Simulation summary

NiSi2 [Fm-3m], fluorite structure, uniaxial tension along [110], all other stress components relaxed
functional: r2SCAN
separation of the nickel–silicon neighbours most extended by the load at 12.5% applied tensile strain: 2.461 Å
separation of the nickel–silicon neighbours most extended by the load at 15% applied tensile strain: 2.497 Å